DFT results

[HSE06 ΔSCF on r2SCAN+rVV10 geometries] clean (001)-oriented monoclinic HfO2 surface, Cl atom (bonded to Ta; Cl-Ta 2.31 Å) of intact adsorbed TaCl5, coverage 0.95 per nm² (remark: not checked against measurements; the surface is metastable, as it has a lower form; at best metastable, as a reacted form is lower): Cl 2p3/2 CLS relative to gas-phase TaCl5 (Cl bonded to Ta, averaged over 5 atoms) = -1.42 eV
[r2SCAN+rVV10] Hf(NMe2)4 adsorbed on bare diamond(100), with symmetric dimers (2×1), coverage 0.99 per nm², intact (remark: partly dissociated, with a bond stretched by over 18%; at best metastable, as a reacted form is lower in r2SCAN+rVV10): E_def(surface) = 1.34 eV, molecular deformation energy on adsorption = 2.92 eV, adsorbate-surface interaction energy relative to the deformed fragments = -7.48 eV, nonlocal dispersion contribution to the adsorption energy = -1.26 eV
[r2SCAN+rVV10] H-terminated Ge(111) (one H per surface Ge atom), etch step (*Ge)SiI3 + H(g) → *Ge• + SiHI3(g) (H• breaking the last Si-Ge back bond, from the Si side), 1.25 nm² cell (remark: not checked against measurements): adsorption energy of the pre-reaction complex (negative if exothermic) = -0.09 eV, ΔE (separated reactants → separated products) = -0.94 eV, ΔE_rxn from isolated reactants to adsorbed products (before desorption) = -1.36 eV, desorption energy E_des of the volatile product = 0.42 eV
[TASK on r2SCAN geometries] 3C-SiC (space group F-43m) doped with 1.5×10²¹ cm⁻³ Se occupying 3.12% of the Si sites, periodic array of neutral dopants, at the undoped r2SCAN lattice, site symmetry -43m, no spin-orbit coupling (remark: the same calculation in HSE06 missed its lab check; another form is close in energy, and other methods may prefer it; the Fermi level is uncertain): EF relative to the VB edge = 2.758 eV
[rev-vdW-DF2] Hf(NH2)CpCl3 adsorbed on Hf/N-terminated HfN(100): intramolecular Hf–N bond length of the adsorbed species = 2.20 Å
[r2SCAN+rVV10//rev-vdW-DF2] sublimation Zn3(C5H12N3)3(Et)3(s) → Zn3(C5H12N3)3(Et)3(g) (C5H12N3 has SMILES CN(C)C(=[N-])N(C)C), molecular crystal, space group P-1, 2 formula units per primitive cell (remark: the same calculation in rev-vdW-DF2 missed its lab check on differences between like compounds): sublimation energy excluding zero-point and thermal contributions = 181.6 kJ/mol, Δ_subH at 298 K (approximated by static Δ_subE − 2RT) = 176.6 kJ/mol
[DD-RSH-CAM] hafnium silicate in I41/amd, tetragonal, vanadium substitutional on Hf: shortest V–O separation, defect charge +1 = 1.95 Å, V dopant offset from the lattice site at q = +1 = 0.00 Å, shortest V–O separation, defect charge 0 = 2.05 Å, V dopant offset from the lattice site at q = 0 = 0.00 Å, shortest V–O separation, defect charge -1 = 2.01 Å, V dopant offset from the lattice site at q = -1 = 0.19 Å
[ωB97M-V/SMD//B3LYP-D4 with 12 explicit outer waters] [Fe(C3H2O4)(OH)(H2O)3]− in water, octahedral, quintet, ligand bound by 2 carboxyl O; ligand, in any protonation state: malonate: total IAO charge on the outer water molecules = -0.31 e